Formula	Space group	System	Method	Result
NbSiP	P4/nmm	-	AM05	D(E) averaged from about 0.2 eV below to about 0.2 eV above E$_F$ 0.219 states/eV per atom
In$_3$Se$_2$S$_2$	C2/m	(001) biaxial strain, ε = -1.5%	r2SCAN+D3(BJ)	D(E) averaged from about 0.2 eV below to about 0.2 eV above E$_F$ 0.177 states/eV per atom; E(ε) − E(0) 3.741 meV atom⁻¹; half-trace of the in-plane stress tensor (compression negative) -1.744 GPa
Co$_3$Ru$_3$TiTa	P4mm	-	rSCAN	D(E) averaged from about 0.2 eV below to about 0.2 eV above E$_F$ 1.106 states/eV per atom
HgKRbP	P6$_3$mc	at the lattice parameters of RbKNaP	LDA	D(E) averaged from about 0.2 eV below to about 0.2 eV above E$_F$ 0.687 states/eV per atom
PbZnAg$_2$S$_2$Te$_2$	Fmm2	-	vdW-DF-cx	D(E) averaged from about 0.2 eV below to about 0.2 eV above E$_F$ 0.300 states/eV per atom
PbSn$_3$Co$_2$	Fmm2	at p = 2 GPa	rev-vdW-DF2	D(E) averaged from about 0.2 eV below to about 0.2 eV above E$_F$ 0.551 states/eV per atom
tungsten digermanide	I4/mmm	-	r²SCAN	D(E) averaged from about 0.2 eV below to about 0.2 eV above E$_F$ 0.209 states/eV per atom; mean Fermi speed 4.682 10⁵ m/s
RhNb	P4/mmm	applied [100]–[001] shear of +3.6%	SCAN	D(E) averaged from about 0.2 eV below to about 0.2 eV above E$_F$ 0.774 states/eV per atom; mean Fermi speed 6.342 10⁵ m/s; E(ε) − E(0) 6.398 meV atom⁻¹; σ$_{shear}$ 3.658 GPa